{"compound": "TlHgICl2", "space_group": "P2_1/m", "method": "r2SCAN+rVV10 shifted to the HSE06 gap", "refractive index at 589 nm (along b)": 2.17, "refractive index at 589 nm (nearly perpendicular to the ab plane)": 2.22, "refractive index at 589 nm (at 4° from a)": 2.46}
{"compound": "Cs2RuF6", "space_group": "I4/mmm", "method": "r2SCAN shifted to the HSE06 gap", "refractive index at 589 nm (across c)": 1.55, "refractive index at 589 nm (along c)": 1.57}
{"compound": "C4H7N3O2S", "space_group": "P2/c", "method": "r2SCAN+rVV10 shifted to the HSE06 gap", "refractive index at 589 nm (along b)": 1.71, "refractive index at 589 nm (at 47° from a)": 1.95, "refractive index at 589 nm (at 39° from c)": 2.04}
{"compound": "Sr5Bi2Sb2", "space_group": "Cmce", "method": "r2SCAN+rVV10 shifted to the HSE06 gap", "refractive index at 589 nm (along a)": 3.93, "refractive index at 589 nm (along b)": 3.74, "refractive index at 589 nm (along c)": 3.84}
{"compound": "lead monoselenide (PbSe)", "space_group": "Cmcm", "method": "r2SCAN+rVV10 shifted to the HSE06 gap", "refractive index at 589 nm (along a)": 5.12, "refractive index at 589 nm (along b)": 4.54, "refractive index at 589 nm (along c)": 5.27, "measured": "PbSe (Fm-3m): refractive index 4.74 (at 10420 nm); PbSe (NaCl-type, Fm-3m): refractive index 4.54 (at 6000 nm)"}
{"compound": "SrGeTe3", "space_group": "P21/c", "method": "r2SCAN+rVV10 shifted to the HSE06 gap", "refractive index at 589 nm (along c)": 3.04, "refractive index at 589 nm (along b)": 3.08, "refractive index at 589 nm (perpendicular to the bc plane)": 3.18}
{"compound": "Rb3TlNp2S6", "space_group": "C2/m", "method": "r2SCAN+rVV10 shifted to the HSE06 gap", "refractive index at 589 nm (at 32° from c)": 2.32, "refractive index at 589 nm (at 11° from b)": 2.57, "refractive index at 589 nm (at 48° from a)": 2.84}
{"compound": "K2AgMnBr5", "space_group": "Cmc2_1", "method": "r2SCAN+U+rVV10 shifted to the HSE06 gap", "refractive index at 589 nm (along a)": 1.88, "refractive index at 589 nm (along b)": 1.88, "refractive index at 589 nm (along c)": 1.87}
{"compound": "SrC2O4·H2O", "space_group": "P-1", "method": "r2SCAN shifted to the HSE06 gap", "refractive index at 589 nm (at 56° from a)": 1.47, "refractive index at 589 nm (at 17° from c)": 1.58, "refractive index at 589 nm (at 31° from b)": 1.66}
{"compound": "Ta2FePtSn2", "space_group": "I-42d", "method": "r2SCAN shifted to the HSE06 gap", "refractive index at 589 nm (across c)": 5.85, "refractive index at 589 nm (along c)": 5.67}
{"compound": "sodium monosulfide (Na2S)", "space_group": "Pnma", "method": "r2SCAN shifted to the HSE06 gap", "refractive index at 589 nm (along a)": 1.99, "refractive index at 589 nm (along b)": 1.98, "refractive index at 589 nm (along c)": 1.99}
{"compound": "Sn3GeSe4", "space_group": "Pmn2_1", "method": "r2SCAN+rVV10 shifted to the HSE06 gap", "refractive index at 589 nm (along a)": 5.75, "refractive index at 589 nm (along b)": 4.86, "refractive index at 589 nm (along c)": 5.23}